Calculated properties

crystal & symmetry & case & method & remark & result \\
\hline
cubic Al₃Fe₂Si & No. 227 & antimony incorporated on the iron sublattice, 1 in 8 & WC & doubtful: the average over energy may be far from the value at the Fermi level itself, and can even change the other way & density of states within about 0.4 eV of the Fermi level 0.473 states/eV per atom \\
LaAsS & Pnma & P substituting for S, 1 in 8 & r²SCAN & - & lattice constant a 17.75 Å; lattice constant b 3.987 Å; lattice constant c 4.101 Å; mean distance from the doped site to its 5 nearest neighbours 2.950 Å; change in volume per atom 0.496 % \\
tetragonal CuPtZr₄ & No. 123 & - & EAM (force field) & - & elastic constant C44 61.46 GPa; Poisson's ratio (Hill average) 0.369; longitudinal speed of sound in a polycrystal 4.318 km/s; transverse speed of sound in a polycrystal 1.968 km/s; elastic Debye temperature 244.5 K \\
tetragonal In₄AgLa₅ & No. 123 & (110) facet, 7.8 Å film & r²SCAN+SOC & - & density of states within about 0.2 eV of the Fermi level 1.178 states/eV per atom \\
rhombohedral AuRh₃Y₂ & No. 166 & cadmium incorporated on the gold sublattice, 1 in 4 & BEEF-vdW & doubtful: it includes the strain energy of another functional's geometry & substitution energy 0.7 eV \\
WTaS₃Se & - & ultrathin sheet & GGA-PBEsol & doubtful & work function 5.6 eV \\
AcFBrI & - & neutral Ac vacancy in a sheet, 36-atom cell & HSE & doubtful & electron affinity 5.6 eV \\
γ-titanium monoaluminide & No. 123 & - & HSE12+SOC & - & density of states within about 0.4 eV of the Fermi level 0.530 states/eV per atom \\